Calculations on KCaBiI6 (P312) with DD-RSH-CAM yield a calculated energy band gap of 4.54 eV.